First-principles data

Pb4H6Cl10Si4 [P-1, No. 2] (uniaxially strained by -3.6% along [100], zero transverse strain) was studied in B3PW91, where its calculated bandgap equals 3.31 eV.
In3Ga2P2As3 [Imm2, No. 44] ((010) in-plane biaxial strain of -3.6%) was studied in HSE06, where its calculated bandgap equals 1.01 eV.